DFT results

Calculations on AgBSiO4 (No. 82) with GGA-PBEsol yield an electron effective mass m* of 0.49 m_0.
With mBEEF, we obtain for V4N2AsSb (No. 187) (in the Ti4N2AsSb lattice) a density of states within about 0.2 eV of the Fermi energy of 0.963 states/eV per atom.
Calculations on SnZnSeTe (Pm) with GGA-PBEsol yield a volume of 28.1 A^3/atom.
With HSE06 hybrid DFT, we obtain for GaAl2InBAs5 (No. 8) (+3% (001) biaxial strain, out-of-plane dimension fixed) a lowest optical-branch frequency at the BZ center (negative for an imaginary mode) of 60.84 cm^-1.
With PET-OMat-S (machine-learned potential), we obtain for Zn3HgCd2Te6 (No. 156) a formation energy of -0.40 eV atom⁻¹.
Calculations on TiHfN2S (No. 107) (biaxially strained by +0.5% in the (001) plane) with r2SCAN meta-GGA yield a calculated electronic band gap of 1.04 eV.
With r2SCAN meta-GGA, we obtain for Mg5CdTe6 (Pm) a formation energy of -0.98 eV atom⁻¹.
Calculations on CdB2SiO6 (No. 148) with r2SCAN meta-GGA yield a density of 4.694 g/cc, an average nearest-neighbor distance of 1.511 Å, an a-axis length of 4.603 Å, a cell parameter along the c axis of 14.93 Å and a ⟨dNN⟩ (Si site, 6-fold coordination) of 1.787 Å.